## amorphous indium gallium oxide with an atomic In:Ga ratio of 1:1, O atom (bonded to 1 In and 2 Ga; 3.31 Å from the defect) at an O vacancy (charge +2; the missing O was bonded to 1 In and 2 Ga; nearest metals Ga at 1.7 Å, Ga at 1.8 Å, In at 2.1 Å, Ga at 3.0 Å and Ga at 3.2 Å)
HSE06 on r²SCAN geometries results
remark: such values missed their lab check; a learned potential made the glass
electric quadrupole coupling constant C_Q of the O-17 nucleus: 5.81 MHz

## amorphous InGaZnO4, O atom (bonded to 2 Ga and 1 Zn; 3.65 Å from the defect) at an O vacancy (charge 0; the missing O was bonded to 1 In and 2 Zn; nearest metals Zn at 1.9 Å, In at 1.9 Å, Zn at 2.3 Å, Ga at 2.8 Å and Ga at 3.0 Å)
DFT (r2SCAN) results
remark: such values missed their lab check; a learned potential made the glass
electric quadrupole coupling constant C_Q of the O-17 nucleus: 6.15 MHz
quadrupolar asymmetry: 0.32